Computed values

ordered In$_{0.5}$Ga$_{0.5}$P$_{0.5}$Sb$_{0.5}$ (P3m1) | DFT-PBE | formation energy per atom: -0.07 eV/atom
Hf$_{2}$ZrS$_{4}$Se$_{2}$ (Cm) | PBE+D3(BJ) | formation energy per atom: -1.57 eV/atom
HfWN$_{2}$ (P$\bar{6}$m2) | DFT-PBEsol (remark: doubtful: it includes the strain energy of another functional's geometry) | formation energy per atom: -1.17 eV/atom
PtPdSi$_{2}$ (Pmc2$_{1}$) | PET-OMat-S (machine-learned potential) | formation energy per atom: -0.60 eV/atom
Re4S3Se2Te3 (Cm) | SevenNet-l3i5 (machine-learned potential) (remark: doubtful: it includes the strain energy of another functional's geometry) | formation energy per atom: -0.15 eV/atom
WGeSi (I4mm) | DFT-PBE (remark: doubtful: it includes the strain energy of another functional's geometry) | formation energy per atom: -0.10 eV/atom
TiSnTaS$_{6}$ (R3), 2D sheet, 1-layer-thick film | PET-OMAD-S (machine-learned potential) (remark: doubtful: it includes the strain energy of another functional's geometry) | formation energy per atom: -0.90 eV/atom
ordered Hf$_{0.5}$Zr$_{0.5}$SeTe (Pm), 2D sheet, 1-layer-thick film | PBE+D3(BJ) | formation energy per atom: -0.97 eV/atom
ordered Zn$_{0.25}$Cd$_{0.75}$Te$_{0.25}$Se$_{0.75}$ (R3m) | WC (remark: doubtful: it includes the strain energy of another functional's geometry) | formation energy per atom: -0.51 eV/atom
ordered PbS$_{0.6}$Te$_{0.4}$ (R$\bar{3}$m) | DFT-PBEsol | formation energy per atom: -0.47 eV/atom
CdBrCl (Cm) | PET-MAD-S 1.6+D3(BJ) (machine-learned potential) | formation energy per atom: -1.33 eV/atom
ordered Zr$_{0.75}$Ti$_{0.25}$Se$_{2}$ (Pmm2), 2D sheet, 1-layer-thick film | vdW-DF-C09 (remark: doubtful: it includes the strain energy of another functional's geometry) | formation energy per atom: -1.15 eV/atom
ordered Hg$_{0.4}$Zn$_{0.6}$S$_{0.8}$Se$_{0.2}$ (R3m) | DFT-PBE (remark: doubtful: it includes the strain energy of another functional's geometry) | formation energy per atom: -0.49 eV/atom
VSn$_{2}$S$_{3}$Se$_{3}$ (Cm) | DFT (LDA) (remark: doubtful: it includes the strain energy of another functional's geometry) | formation energy per atom: -0.50 eV/atom
ZrSnS$_{2}$Se$_{2}$ (P2/m), 2D sheet, 1-layer-thick film | r²SCAN+rVV10 (remark: doubtful: it includes the strain energy of another functional's geometry) | formation energy per atom: -1.00 eV/atom
Ta2NbSi6 (C222) | DFT-PBEsol (remark: doubtful: it includes the strain energy of another functional's geometry) | formation energy per atom: -0.60 eV/atom